Computed values

surface-fluorinated (-111)-oriented monoclinic HfO2 (fluorine areal density 18.3 nm⁻²), surface Hf atom (bonded to 5 F and 4 O; 2.1 Å below the surface's top heavy atom; one of 3 alike) by r²SCAN ΔSCF on r²SCAN+rVV10 geometries (remark: its lab check passed, but had no case like this; the surface is metastable, as it has a lower form; less sure for a transition metal in a compound) → ΔBE(Hf 4f7/2) vs. the substrate peak 1.37 eV, initial-state contribution to the substrate-referenced hafnium 4f7/2 binding-energy shift 0.98 eV, final-state contribution to the Hf 4f7/2 core-level shift relative to the substrate peak 0.39 eV
(101)-oriented α-cristobalite SiO2 with a single-silanol surface concentration of 4.9 × 10¹⁴ cm⁻², Hf atom (in C12H15HfO; bonded to O and 10 C, and to O of the surface) of the adsorbed product of the step O-Hf(MeCp)2(OMe)* + H2O + H2O → O-Hf(MeCp)2(OH)* + MeOH + H2O (earlier: Hf(MeCp)2Me(OMe) binds at O-H and loses Me as CH4), adsorption density 0.61 nm⁻² by r²SCAN ΔSCF on r²SCAN+rVV10 geometries (remark: not checked against measurements; the product may have lower forms; less sure for a transition metal in a compound) → core-level Hf 4f7/2 binding-energy shift (relative to Hf bonded to O and 11 C in gaseous Hf(MeCp)2Me(OMe)) 1.11 eV, initial-state part of the Hf 4f7/2 shift (relative to Hf bonded to O and 11 C in gaseous Hf(MeCp)2Me(OMe)) 1.61 eV, final-state (screening) part of the Hf 4f7/2 shift (relative to Hf bonded to O and 11 C in gaseous Hf(MeCp)2Me(OMe)) -0.50 eV